Calculated properties

| compound | space group | system | method | remark | result |
|---|---|---|---|---|---|
| beta-N4Si3 | - | Rh-on-Si substitution, M_tot = 1 μ_B at q = -4, M_tot = 0 μ_B at q = -5 | r2SCAN | an unsure charge correction; such energies were too low in their lab check | vertical optical ionization energy, electron to the conduction band, initial charge state -5 0.88 eV; classical (Franck-Condon) emission energy for radiative hole capture at charge -5 4.11 eV |
| monoclinic HfO2 | P2_1/c | Co interstitial defect, total magnetic moment 2 μB for q = +1 and 1 μB for q = 0, metastable configuration at q = +1 | DD-r2SCAN | such values missed their lab check | vertical optical ionization energy, electron to the conduction band, initial charge state 0 2.82 eV |
| α-Al2O3 | R-3c | Br-on-O substitution, M_tot = 1 μ_B at q = 0, M_tot = 0 μ_B at q = -1 | DD-r2SCAN | one charge is never the lowest (negative U); such values missed their lab check | vertical optical ionization energy, electron to the conduction band, initial charge state -1 3.59 eV; classical (Franck-Condon) emission energy for radiative hole capture at charge -1 6.56 eV |
| β-Ga2O3 | C2/m | Ag-on-Ga substitution, at the Ga site with 6 O neighbors (average distance 2.00 Å), spin moment 0 μB in the +2 charge state and 1 μB in the +1 charge state | HISS | a lower electronic state was found; the host also self-traps holes; such values missed their lab check | vertical photoionisation energy for hole release from charge state +2 1.77 eV |
| α-quartz O2Si | - | O self-interstitial, M_tot = 0 μ_B at q = 0, M_tot = 1 μ_B at q = -1 | HISS | a lower electronic state was found; such values missed their lab check | vertical optical ionization energy, electron to the conduction band, initial charge state -1 8.13 eV; classical (Franck-Condon) emission energy for radiative hole capture at charge -1 0.84 eV |
| m-O2Zr | - | Cr-on-Zr substitution, M_tot = 3 μ_B at q = -1, M_tot = 4 μ_B at q = -2 | HISS | such values missed their lab check | vertical optical ionization energy, electron to the conduction band, initial charge state -2 3.52 eV |
| GaInO4Zn | P2/m | Tc-on-Ga substitution, no cation disorder, net spin moment per supercell 3 μB in charge state +1 and 4 μB in charge state 0 | DD-r2SCAN | such values missed their lab check | vertical optical ionization energy, electron to the conduction band, initial charge state 0 2.43 eV; classical (Franck-Condon) emission energy for radiative hole capture at charge 0 1.66 eV |